TaAs (I41md), -3% biaxial strain in the (110) plane by r2SCAN meta-GGA → volume per atom 16.6 Å^3/atom
Al3Ga2PAs4 (R3m) by GGA-PBEsol → volume per atom 22.3 Å^3/atom